4H-silicon carbide, defect pair of a Mg dopant on a Si site and a Cl dopant on a C site (Mg_Si–Cl_C), 4H polytype, charge 0, spin 1/2, on the hexagonal site of C and the quasi-cubic site of Si, about C1 symmetry, nucleus: C with 4 Si at 1.85 to 1.90 Å, 4.36 Å from the atom with the most spin by PBEsol on HSE06 geometries -> isotropic ¹³C hyperfine coupling constant 29.8 MHz, dipolar part of the ¹³C hyperfine interaction, (A∥ − A_iso)/2 0.91 MHz, local spin population from Voronoi analysis 0.013 electrons
diamond (carbon), defect pair of a substitutional O impurity and a substitutional B impurity (O_C–B_C), charge 0, spin 1/2, about Cs symmetry, nucleus: C with 4 C at 1.48 to 1.54 Å, 1.48 Å from the atom with the most spin, mean of 2 alike by HSE -> isotropic ¹³C hyperfine coupling constant -28.3 MHz, dipolar part of the ¹³C hyperfine interaction, (A∥ − A_iso)/2 1.10 MHz, local spin population from Voronoi analysis -0.004 electrons, s contribution to the site's PAW-sphere spin magnetisation -0.004 electrons, local p-channel spin population (PAW-sphere projection) -0.018 electrons